Relaxed structures from a DFT study of the ligand transfer F* + TaCl5 → Cl* + TaFCl4, which hands Cl to a top Zn atom (originally bonded to 4 F and 1 O) on fluorinated wurtzite ZnO(10-10), with 11.9 F per nm²

They can include metastable forms and reference structures, such as a clean host or a free molecule. Learned potentials proposed many of the starting structures, and made any amorphous part.

A slab (Cl5F32O48TaZn64), relaxed in r2SCAN+rVV10 with the first 72 atoms held:
150
Lattice="12.232 0 0 -5.4269 10.9622 0 0 0 30" pbc="T T F"
F 7.604 2.604 6
F 3.189 5.344 6
F -1.225 8.085 6
F 6.592 10.825 6
F 5.708 0.108 6.566
F 1.293 2.848 6.566
F 9.11 5.589 6.566
F 4.696 8.329 6.566
Zn 0.763 1.065 7.164
Zn 8.58 3.806 7.164
Zn 4.166 6.546 7.164
Zn -0.249 9.287 7.164
Zn 6.806 1.475 7.353
Zn 2.391 4.216 7.353
Zn -2.023 6.957 7.353
Zn 5.794 9.697 7.353
O 2.419 0.333 7.753
O 10.237 3.073 7.753
O 5.822 5.814 7.753
O 1.407 8.554 7.753
F 8.484 0.379 7.923
F 4.069 3.119 7.923
F -0.345 5.86 7.923
F 7.472 8.6 7.923
O 11.643 0.29 8.563
Zn 10.093 1.431 8.645
O 7.228 3.031 8.563
Zn 5.678 4.171 8.645
O 2.813 5.771 8.563
Zn 1.264 6.912 8.645
O -1.601 8.512 8.563
Zn -3.151 9.652 8.645
Zn 3.641 1.34 8.679
Zn -0.774 4.081 8.679
Zn 7.043 6.822 8.679
Zn 2.629 9.562 8.679
F 5.519 0.695 8.988
F 1.105 3.436 8.988
F 8.922 6.176 8.988
F 4.507 8.917 8.988
Zn 12.2 0.006 10.413
Zn 7.785 2.747 10.413
Zn 3.371 5.487 10.413
Zn -1.044 8.228 10.413
O 9.46 1.704 10.505
O 5.045 4.444 10.505
O 0.63 7.185 10.505
O -3.784 9.925 10.505
O 3.331 1.725 10.573
O -1.083 4.466 10.573
O 6.734 7.206 10.573
O 2.319 9.947 10.573
Zn 6.114 0.017 10.766
Zn 1.699 2.757 10.766
Zn -2.716 5.498 10.766
Zn 5.102 8.238 10.766
Zn 9.171 0.023 11.44
Zn 10.832 2.724 11.447
Zn 4.756 2.763 11.44
Zn 0.342 5.504 11.44
Zn 6.417 5.465 11.447
Zn -4.073 8.244 11.44
Zn 2.002 8.205 11.447
Zn -2.412 10.946 11.447
O 0.27 1.677 11.48
O 6.446 1.766 11.519
O 8.087 4.417 11.48
O 2.031 4.507 11.519
O -2.384 7.247 11.519
O 3.673 7.158 11.48
O -0.742 9.898 11.48
O 5.433 9.988 11.519
O 2.493 0.292 13.346
O 8.657 0.385 13.311
Zn 0.798 1.301 13.335
O 10.296 3.033 13.343
O 4.26 3.134 13.32
Zn 8.608 4.066 13.349
O 5.884 5.769 13.348
O -0.144 5.88 13.309
Zn 4.199 6.802 13.348
O 1.467 8.508 13.348
O 7.655 8.618 13.307
Zn -0.211 9.549 13.344
Zn 6.98 1.414 13.378
Zn 2.58 4.155 13.377
Zn -1.828 6.888 13.368
Zn 5.976 9.633 13.372
Zn -0.474 4.107 14.005
Zn 7.315 6.862 14.037
Zn 2.903 9.593 14.049
Zn 3.91 1.39 14.072
O 5.545 0.338 14.211
O 1.144 3.053 14.171
O 8.954 5.832 14.182
O 4.545 8.562 14.196
O 11.676 0.329 14.344
O 7.256 3.077 14.336
O 2.858 5.814 14.343
O -1.57 8.557 14.33
Zn 9.996 1.364 14.418
Zn 1.185 6.846 14.448
Zn -3.249 9.594 14.423
Zn 5.58 4.115 14.462
F -1.078 4.862 15.747
F 6.747 7.543 15.829
F 3.311 2.049 15.863
F 2.287 10.188 15.85
Zn 1.423 2.666 16.073
Zn 9.264 5.454 16.071
Zn 4.865 8.178 16.085
Zn 0.415 10.928 16.102
Zn 0.076 0.055 16.203
Zn 7.879 2.789 16.198
Zn 3.464 5.503 16.229
Zn -0.956 8.306 16.178
O 9.417 1.623 16.263
O 5.039 4.406 16.324
O 0.604 7.174 16.315
O -3.788 9.889 16.279
F 1.675 4.549 16.6
F 6.276 1.725 16.851
F -2.535 7.217 16.882
F 5.274 9.946 16.892
O 8.077 4.453 17.023
O 3.602 7.211 16.995
O 0.198 1.722 17.059
O -0.763 9.925 17.093
Zn 0.101 5.548 17.376
Zn 9.023 0.083 17.471
Zn 8.031 8.322 17.47
Zn 10.761 2.425 17.649
Zn 4.625 2.865 17.57
Zn 1.983 7.979 17.585
Zn 6.439 5.167 17.677
Zn -2.424 10.655 17.677
F -1.126 4.271 18.149
F 3.563 1.437 18.314
F 6.945 6.955 18.263
F 2.502 9.708 18.299
F 3.214 4.282 18.619
F 9.84 1.2 18.828
F 5.834 3.734 18.822
F -3.378 9.423 18.832
Cl 1.063 6.556 19.274
Cl 1.011 3.316 20.2
Cl 4.325 6.437 20.178
Ta 2.843 4.69 20.498
Cl 4.211 3.194 21.427
Cl 1.981 5.628 22.391

A slab (Cl5F32O48TaZn64), relaxed in r2SCAN+rVV10 with the first 72 atoms held:
150
Lattice="12.232 0 0 -5.4269 10.9622 0 0 0 30" pbc="T T F"
F 7.604 2.604 6
F 3.189 5.344 6
F -1.225 8.085 6
F 6.592 10.825 6
F 5.708 0.108 6.566
F 1.293 2.848 6.566
F 9.11 5.589 6.566
F 4.696 8.329 6.566
Zn 0.763 1.065 7.164
Zn 8.58 3.806 7.164
Zn 4.166 6.546 7.164
Zn -0.249 9.287 7.164
Zn 6.806 1.475 7.353
Zn 2.391 4.216 7.353
Zn -2.023 6.957 7.353
Zn 5.794 9.697 7.353
O 2.419 0.333 7.753
O 10.237 3.073 7.753
O 5.822 5.814 7.753
O 1.407 8.554 7.753
F 8.484 0.379 7.923
F 4.069 3.119 7.923
F -0.345 5.86 7.923
F 7.472 8.6 7.923
O 11.643 0.29 8.563
Zn 10.093 1.431 8.645
O 7.228 3.031 8.563
Zn 5.678 4.171 8.645
O 2.813 5.771 8.563
Zn 1.264 6.912 8.645
O -1.601 8.512 8.563
Zn -3.151 9.652 8.645
Zn 3.641 1.34 8.679
Zn -0.774 4.081 8.679
Zn 7.043 6.822 8.679
Zn 2.629 9.562 8.679
F 5.519 0.695 8.988
F 1.105 3.436 8.988
F 8.922 6.176 8.988
F 4.507 8.917 8.988
Zn 12.2 0.006 10.413
Zn 7.785 2.747 10.413
Zn 3.371 5.487 10.413
Zn -1.044 8.228 10.413
O 9.46 1.704 10.505
O 5.045 4.444 10.505
O 0.63 7.185 10.505
O -3.784 9.925 10.505
O 3.331 1.725 10.573
O -1.083 4.466 10.573
O 6.734 7.206 10.573
O 2.319 9.947 10.573
Zn 6.114 0.017 10.766
Zn 1.699 2.757 10.766
Zn -2.716 5.498 10.766
Zn 5.102 8.238 10.766
Zn 9.171 0.023 11.44
Zn 10.832 2.724 11.447
Zn 4.756 2.763 11.44
Zn 0.342 5.504 11.44
Zn 6.417 5.465 11.447
Zn -4.073 8.244 11.44
Zn 2.002 8.205 11.447
Zn -2.412 10.946 11.447
O 0.27 1.677 11.48
O 6.446 1.766 11.519
O 8.087 4.417 11.48
O 2.031 4.507 11.519
O -2.384 7.247 11.519
O 3.673 7.158 11.48
O -0.742 9.898 11.48
O 5.433 9.988 11.519
O 2.485 0.285 13.345
O 8.664 0.387 13.307
Zn 0.807 1.323 13.342
O 10.306 3.043 13.346
O 4.243 3.136 13.307
Zn 8.612 4.059 13.342
O 5.876 5.772 13.34
O -0.142 5.877 13.326
Zn 4.188 6.8 13.347
O 7.665 8.606 13.311
Zn -0.207 9.546 13.346
Zn 6.997 1.421 13.367
Zn 2.561 4.156 13.381
Zn -1.836 6.88 13.373
O 1.474 8.501 13.361
Zn 5.989 9.621 13.365
Zn 3.914 1.378 14.046
Zn 7.321 6.851 14.037
Zn 2.904 9.598 14.047
Zn -0.498 4.128 14.066
O 5.561 0.353 14.171
O 1.13 3.074 14.214
O 8.952 5.808 14.186
O 4.543 8.562 14.191
O 11.665 0.337 14.305
O 7.269 3.073 14.349
O 2.83 5.823 14.346
O -1.533 8.532 14.332
Zn 9.998 1.371 14.405
Zn 5.585 4.104 14.421
Zn -3.208 9.567 14.428
Zn 1.156 6.862 14.489
F 3.335 2.054 15.829
F -1.086 4.879 15.833
F 6.709 7.473 15.825
F 2.293 10.243 15.843
Zn 0.068 0.031 16.138
Zn 5.858 0.005 16.067
Zn 1.44 2.684 16.107
Zn 9.232 5.446 16.089
Zn 4.851 8.169 16.074
Zn 7.915 2.802 16.203
Zn 3.481 5.516 16.189
Zn -0.946 8.281 16.229
O -3.83 9.857 16.247
O 9.452 1.638 16.262
O 5.034 4.385 16.271
O 0.627 7.159 16.405
F -2.655 7.283 16.701
F 1.838 4.48 16.821
F 6.303 1.74 16.902
F 5.272 9.938 16.859
O -0.895 10.024 16.891
O 3.647 7.18 17.036
O 0.282 1.638 17.071
O 8.049 4.453 17.075
Zn 9.042 0.079 17.445
Zn 4.615 2.831 17.479
Zn 0.149 5.561 17.513
Zn 7.98 8.323 17.456
Zn -2.504 10.695 17.635
Zn 10.84 2.327 17.656
Zn 6.385 5.177 17.657
Zn 2.024 7.929 17.686
F -0.824 4.067 18.213
F 3.494 1.492 18.272
F 6.91 6.956 18.276
F 2.581 9.68 18.283
F 9.856 1.157 18.83
F 5.421 3.966 18.826
F -1.234 6.687 18.817
F -3.423 9.449 18.804
Cl 1.559 6.311 19.38
Cl -0.082 9.192 19.738
Ta -0.694 7.13 20.656
Cl -0.905 4.9 21.154
Cl -2.697 7.78 21.422
Cl 0.639 7.507 22.467

A slab (Cl5F32O48TaZn64), relaxed in r2SCAN+rVV10 with the first 72 atoms held:
150
Lattice="12.232 0 0 -5.4269 10.9622 0 0 0 30" pbc="T T F"
F 7.604 2.604 6
F 3.189 5.344 6
F -1.225 8.085 6
F 6.592 10.825 6
F 5.708 0.108 6.566
F 1.293 2.848 6.566
F 9.11 5.589 6.566
F 4.696 8.329 6.566
Zn 0.763 1.065 7.164
Zn 8.58 3.806 7.164
Zn 4.166 6.546 7.164
Zn -0.249 9.287 7.164
Zn 6.806 1.475 7.353
Zn 2.391 4.216 7.353
Zn -2.023 6.957 7.353
Zn 5.794 9.697 7.353
O 2.419 0.333 7.753
O 10.237 3.073 7.753
O 5.822 5.814 7.753
O 1.407 8.554 7.753
F 8.484 0.379 7.923
F 4.069 3.119 7.923
F -0.345 5.86 7.923
F 7.472 8.6 7.923
O 11.643 0.29 8.563
Zn 10.093 1.431 8.645
O 7.228 3.031 8.563
Zn 5.678 4.171 8.645
O 2.813 5.771 8.563
Zn 1.264 6.912 8.645
O -1.601 8.512 8.563
Zn -3.151 9.652 8.645
Zn 3.641 1.34 8.679
Zn -0.774 4.081 8.679
Zn 7.043 6.822 8.679
Zn 2.629 9.562 8.679
F 5.519 0.695 8.988
F 1.105 3.436 8.988
F 8.922 6.176 8.988
F 4.507 8.917 8.988
Zn 12.2 0.006 10.413
Zn 7.785 2.747 10.413
Zn 3.371 5.487 10.413
Zn -1.044 8.228 10.413
O 9.46 1.704 10.505
O 5.045 4.444 10.505
O 0.63 7.185 10.505
O -3.784 9.925 10.505
O 3.331 1.725 10.573
O -1.083 4.466 10.573
O 6.734 7.206 10.573
O 2.319 9.947 10.573
Zn 6.114 0.017 10.766
Zn 1.699 2.757 10.766
Zn -2.716 5.498 10.766
Zn 5.102 8.238 10.766
Zn 9.171 0.023 11.44
Zn 10.832 2.724 11.447
Zn 4.756 2.763 11.44
Zn 0.342 5.504 11.44
Zn 6.417 5.465 11.447
Zn -4.073 8.244 11.44
Zn 2.002 8.205 11.447
Zn -2.412 10.946 11.447
O 0.27 1.677 11.48
O 6.446 1.766 11.519
O 8.087 4.417 11.48
O 2.031 4.507 11.519
O -2.384 7.247 11.519
O 3.673 7.158 11.48
O -0.742 9.898 11.48
O 5.433 9.988 11.519
O 2.481 0.295 13.344
O 8.661 0.391 13.31
Zn 0.798 1.331 13.346
O 10.295 3.034 13.341
O 4.26 3.127 13.315
Zn 8.602 4.059 13.348
O -0.152 5.871 13.319
O 1.468 8.499 13.349
O 7.663 8.608 13.309
Zn -0.208 9.535 13.34
Zn 6.98 1.412 13.382
Zn 2.582 4.15 13.375
O 5.885 5.765 13.354
Zn 4.199 6.805 13.351
Zn -1.834 6.879 13.366
Zn 6.004 9.656 13.357
Zn 3.918 1.378 14.05
Zn -0.495 4.113 14.039
Zn 7.313 6.858 14.045
Zn 2.915 9.584 14.033
O 4.572 8.581 14.141
O 5.544 0.325 14.203
O 1.142 3.078 14.203
O 8.954 5.821 14.198
O 7.247 3.081 14.342
O 2.865 5.798 14.336
O -1.582 8.555 14.316
O 11.689 0.339 14.355
Zn 9.999 1.364 14.421
Zn -3.253 9.596 14.421
Zn 5.564 4.114 14.468
Zn 1.202 6.835 14.45
F 3.334 2.043 15.841
F -1.104 4.754 15.832
F 6.728 7.551 15.839
F 2.305 10.223 15.812
Zn 4.884 8.278 16.05
Zn 1.463 2.711 16.095
Zn 9.238 5.424 16.082
Zn 0.417 10.887 16.089
Zn 0.118 0.076 16.208
Zn 7.879 2.799 16.202
Zn 3.51 5.61 16.242
Zn -0.999 8.243 16.155
O 9.443 1.667 16.269
O 4.995 4.398 16.329
O 0.553 7.11 16.297
O -3.785 9.858 16.287
O 3.425 7.416 16.727
F 6.275 1.7 16.801
F 1.849 4.519 16.809
F -2.58 7.193 16.884
F 5.293 9.999 16.918
O 0.246 1.736 17.063
O 8.038 4.455 17.061
O -0.717 9.843 17.093
Zn 0.192 5.533 17.427
Zn 9.026 0.142 17.479
Zn 4.614 2.787 17.498
Zn 1.88 8.13 17.522
Zn 7.987 8.282 17.482
Zn 10.812 2.444 17.649
Zn 6.371 5.118 17.728
Zn -2.394 10.558 17.67
F 3.573 1.357 18.251
F -0.909 4.221 18.277
F 6.876 6.929 18.28
F 2.39 9.857 18.264
F 4.172 5.74 18.733
F 9.874 1.237 18.834
F 5.769 3.605 18.801
F -3.374 9.356 18.833
Cl 1.114 6.748 19.268
Cl 2.495 3.742 19.893
Ta 3.463 5.764 20.534
Cl 3.917 8.022 20.495
Cl 5.315 5.041 21.553
Cl 2.112 5.907 22.373

A slab (Cl5F32O48TaZn64), relaxed in r2SCAN+rVV10 with the first 72 atoms held:
150
Lattice="12.232 0 0 -5.4269 10.9622 0 0 0 30" pbc="T T F"
F 7.604 2.604 6
F 3.189 5.344 6
F -1.225 8.085 6
F 6.592 10.825 6
F 5.708 0.108 6.566
F 1.293 2.848 6.566
F 9.11 5.589 6.566
F 4.696 8.329 6.566
Zn 0.763 1.065 7.164
Zn 8.58 3.806 7.164
Zn 4.166 6.546 7.164
Zn -0.249 9.287 7.164
Zn 6.806 1.475 7.353
Zn 2.391 4.216 7.353
Zn -2.023 6.957 7.353
Zn 5.794 9.697 7.353
O 2.419 0.333 7.753
O 10.237 3.073 7.753
O 5.822 5.814 7.753
O 1.407 8.554 7.753
F 8.484 0.379 7.923
F 4.069 3.119 7.923
F -0.345 5.86 7.923
F 7.472 8.6 7.923
O 11.643 0.29 8.563
Zn 10.093 1.431 8.645
O 7.228 3.031 8.563
Zn 5.678 4.171 8.645
O 2.813 5.771 8.563
Zn 1.264 6.912 8.645
O -1.601 8.512 8.563
Zn -3.151 9.652 8.645
Zn 3.641 1.34 8.679
Zn -0.774 4.081 8.679
Zn 7.043 6.822 8.679
Zn 2.629 9.562 8.679
F 5.519 0.695 8.988
F 1.105 3.436 8.988
F 8.922 6.176 8.988
F 4.507 8.917 8.988
Zn 12.2 0.006 10.413
Zn 7.785 2.747 10.413
Zn 3.371 5.487 10.413
Zn -1.044 8.228 10.413
O 9.46 1.704 10.505
O 5.045 4.444 10.505
O 0.63 7.185 10.505
O -3.784 9.925 10.505
O 3.331 1.725 10.573
O -1.083 4.466 10.573
O 6.734 7.206 10.573
O 2.319 9.947 10.573
Zn 6.114 0.017 10.766
Zn 1.699 2.757 10.766
Zn -2.716 5.498 10.766
Zn 5.102 8.238 10.766
Zn 9.171 0.023 11.44
Zn 10.832 2.724 11.447
Zn 4.756 2.763 11.44
Zn 0.342 5.504 11.44
Zn 6.417 5.465 11.447
Zn -4.073 8.244 11.44
Zn 2.002 8.205 11.447
Zn -2.412 10.946 11.447
O 0.27 1.677 11.48
O 6.446 1.766 11.519
O 8.087 4.417 11.48
O 2.031 4.507 11.519
O -2.384 7.247 11.519
O 3.673 7.158 11.48
O -0.742 9.898 11.48
O 5.433 9.988 11.519
O 2.478 0.284 13.348
O 8.662 0.397 13.306
Zn 0.801 1.329 13.347
O 10.318 3.033 13.349
O 4.244 3.127 13.314
Zn 8.62 4.037 13.333
O 5.88 5.776 13.339
O -0.149 5.869 13.321
Zn 4.193 6.809 13.347
O 1.468 8.51 13.346
O 7.669 8.615 13.313
Zn -0.214 9.545 13.347
Zn 6.983 1.413 13.373
Zn 2.566 4.157 13.379
Zn -1.826 6.895 13.375
Zn 5.986 9.624 13.366
Zn 7.346 6.841 14.007
Zn 2.891 9.609 14.042
Zn 3.91 1.375 14.051
Zn -0.484 4.12 14.076
O 5.553 0.342 14.199
O 1.15 3.069 14.225
O 8.966 5.792 14.158
O 4.531 8.576 14.182
O 11.667 0.333 14.317
O 7.258 3.074 14.34
O 2.846 5.82 14.339
O -1.554 8.557 14.342
Zn 9.993 1.371 14.422
Zn 5.58 4.111 14.419
Zn -3.23 9.583 14.442
Zn 1.167 6.857 14.461
F 6.711 7.554 15.76
F 2.303 10.275 15.835
F 3.33 1.934 15.874
F -1.079 4.812 15.855
Zn 1.463 2.697 16.129
Zn 9.265 5.41 16.055
Zn 4.829 8.199 16.067
Zn 0.424 10.929 16.09
Zn 0.037 0.087 16.169
Zn 7.883 2.801 16.197
Zn 3.47 5.542 16.202
Zn -0.951 8.245 16.232
O 9.428 1.655 16.271
O 5.027 4.397 16.272
O 0.629 7.159 16.319
O -3.837 9.907 16.306
F -2.761 7.307 16.552
F 1.86 4.48 16.838
F 6.263 1.74 16.895
F 5.266 9.959 16.88
O 0.198 1.725 17.042
O 3.661 7.199 17.042
O -0.84 9.959 17.004
O 8.053 4.463 17.051
Zn 7.9 8.281 17.355
Zn 9.022 0.095 17.471
Zn 4.656 2.902 17.508
Zn 6.406 5.204 17.648
Zn 0.205 5.604 17.563
Zn -2.473 10.685 17.587
Zn 10.784 2.441 17.662
Zn 2.014 7.905 17.682
F 6.722 7.021 18.197
F -0.872 4.176 18.301
F 2.507 9.696 18.272
F -1.221 7.002 18.539
Cl 3.217 1.675 18.744
F 9.839 1.209 18.827
F 1.396 6.479 18.829
F 5.546 3.981 18.854
Cl -3.392 9.233 19.283
F 9.004 6.35 19.913
Cl -0.196 9.06 20.314
Ta -1.716 7.323 20.418
Cl -0.472 5.675 21.273
Cl -2.689 8.044 22.349

A slab (ClF31O48Zn64), relaxed in r2SCAN+rVV10 with the first 72 atoms held:
144
Lattice="12.232 0 0 -5.4269 10.9622 0 0 0 30" pbc="T T F"
F 7.604 2.604 6
F 3.189 5.344 6
F -1.225 8.085 6
F 6.592 10.825 6
F 5.708 0.108 6.566
F 1.293 2.848 6.566
F 9.11 5.589 6.566
F 4.696 8.329 6.566
Zn 0.763 1.065 7.164
Zn 8.58 3.806 7.164
Zn 4.166 6.546 7.164
Zn -0.249 9.287 7.164
Zn 6.806 1.475 7.353
Zn 2.391 4.216 7.353
Zn -2.023 6.957 7.353
Zn 5.794 9.697 7.353
O 2.419 0.333 7.753
O 10.237 3.073 7.753
O 5.822 5.814 7.753
O 1.407 8.554 7.753
F 8.484 0.379 7.923
F 4.069 3.119 7.923
F -0.345 5.86 7.923
F 7.472 8.6 7.923
O 11.643 0.29 8.563
Zn 10.093 1.431 8.645
O 7.228 3.031 8.563
Zn 5.678 4.171 8.645
O 2.813 5.771 8.563
Zn 1.264 6.912 8.645
O -1.601 8.512 8.563
Zn -3.151 9.652 8.645
Zn 3.641 1.34 8.679
Zn -0.774 4.081 8.679
Zn 7.043 6.822 8.679
Zn 2.629 9.562 8.679
F 5.519 0.695 8.988
F 1.105 3.436 8.988
F 8.922 6.176 8.988
F 4.507 8.917 8.988
Zn 12.2 0.006 10.413
Zn 7.785 2.747 10.413
Zn 3.371 5.487 10.413
Zn -1.044 8.228 10.413
O 9.46 1.704 10.505
O 5.045 4.444 10.505
O 0.63 7.185 10.505
O -3.784 9.925 10.505
O 3.331 1.725 10.573
O -1.083 4.466 10.573
O 6.734 7.206 10.573
O 2.319 9.947 10.573
Zn 6.114 0.017 10.766
Zn 1.699 2.757 10.766
Zn -2.716 5.498 10.766
Zn 5.102 8.238 10.766
Zn 9.171 0.023 11.44
Zn 10.832 2.724 11.447
Zn 4.756 2.763 11.44
Zn 0.342 5.504 11.44
Zn 6.417 5.465 11.447
Zn -4.073 8.244 11.44
Zn 2.002 8.205 11.447
Zn -2.412 10.946 11.447
O 0.27 1.677 11.48
O 6.446 1.766 11.519
O 8.087 4.417 11.48
O 2.031 4.507 11.519
O -2.384 7.247 11.519
O 3.673 7.158 11.48
O -0.742 9.898 11.48
O 5.433 9.988 11.519
O 8.644 0.434 13.29
Zn 0.803 1.328 13.344
O 10.315 3.014 13.324
O 4.236 3.117 13.331
Zn 8.618 4.029 13.334
O 5.923 5.781 13.348
O -0.127 5.885 13.319
Zn 4.246 6.807 13.337
O 1.457 8.531 13.318
Zn -0.218 9.568 13.35
O 2.456 0.245 13.355
Zn 6.956 1.434 13.379
Zn 2.573 4.178 13.378
Zn -1.819 6.906 13.376
O 7.64 8.568 13.354
Zn 5.986 9.612 13.367
Zn 3.883 1.362 14.04
Zn -0.514 4.136 14.024
Zn 2.847 9.655 13.991
O 9.059 5.722 14.149
Zn 7.422 6.785 14.139
O 5.541 0.359 14.222
O 1.143 3.087 14.2
O 4.475 8.612 14.158
O 11.638 0.346 14.3
O 7.25 3.078 14.345
O 2.887 5.835 14.347
O -1.523 8.57 14.349
Zn 9.96 1.397 14.412
Zn 5.582 4.126 14.424
Zn 1.198 6.878 14.428
Zn -3.24 9.528 14.46
F 6.343 7.285 15.824
F 2.319 10.317 15.815
F 3.119 1.726 15.866
F -1.03 4.577 15.869
F -3.389 7.561 15.869
Zn 4.568 8.242 16.024
Zn 1.338 2.824 16.11
Zn 9.435 5.596 16.144
Zn 0.45 10.953 16.118
Zn -0.087 0.215 16.158
Zn 7.941 2.915 16.19
Zn 3.44 5.557 16.226
Zn -0.932 8.255 16.245
O 9.446 1.704 16.281
O 5.001 4.406 16.275
O 0.73 7.242 16.261
O -3.935 10.039 16.379
F 6.324 1.776 16.928
F 1.814 4.549 16.889
O 8.034 4.633 16.912
F 5.241 9.944 16.867
O -0.912 10.015 16.957
O 0.228 1.765 17.128
Zn 7.627 8.412 17.107
Zn 2.957 0.084 17.21
O 3.675 7.161 17.189
F -1.659 6.72 17.383
Zn 9.003 0.158 17.472
Zn 6.422 5.423 17.514
Zn 4.819 3.02 17.634
Zn 0.096 5.689 17.562
Zn 10.795 2.512 17.7
Zn 1.997 7.915 17.696
F 2.486 9.744 18.243
F 6.956 7.18 18.307
F -0.854 4.199 18.389
F 9.839 1.245 18.832
Cl 3.39 1.71 18.765
F 5.666 4.239 18.854
F 1.033 6.749 18.886
